Crystal & System & Functional & Remark & Result \\
\hline
H interstitial defect near the Al$_2$O$_3$–Al$_{0.25}$Ga$_{0.75}$N(0001) interface & 0.9 Å into the Al0.25Ga0.75N from interface 2, the N face, (000-1), of Al0.25Ga0.75N against Al2O3, bonded to 1 N at charge +1, bonded to 2 Al at charge -1 & TASK & one site in one model; one charge is only metastable; the H stays a proton, with its electrons on the stack's own atoms; the same calculation in HSE06 missed its lab check & thermodynamic charge-state transition energy (+1/0) from the valence band top of Al$_{0.25}$Ga$_{0.75}$N 4.42 eV \\
N vacancy with added F near the interface of Si$_3$N$_4$ on the polar faces of Al$_{0.25}$Ga$_{0.75}$N & 1.2 Å into the amorphous Si3N4 from interface 1, the metal face, (0001), of Al0.25Ga0.75N against Si3N4 & HSE06 hybrid DFT & one site in one model; a metastable level; this method missed its lab check & thermodynamic charge-state transition energy (+2/+1) from the valence band top of Al$_{0.25}$Ga$_{0.75}$N 2.82 eV; thermodynamic charge-state transition energy (+1/0) from the valence band top of Al$_{0.25}$Ga$_{0.75}$N 2.15 eV \\
interstitial O near SiO$_2$ on polar Al$_{0.25}$Ga$_{0.75}$N faces & 5.7 Å into the amorphous SiO2 from interface 2, the N face, (000-1), of Al0.25Ga0.75N against SiO2, bonded to 1 O + 1 Si at charge +1, bonded to 1 Ga + 1 Si at charge -2 & TASK & one site in one model; includes a wider rearrangement of the stack; the defect moves or rebonds away from this site; not converged with the cell's size; its depth differs with its charge; the same calculation in HSE06 missed its lab check & thermodynamic charge-state transition energy (0/-2) from the valence band top of Al$_{0.25}$Ga$_{0.75}$N 1.77 eV \\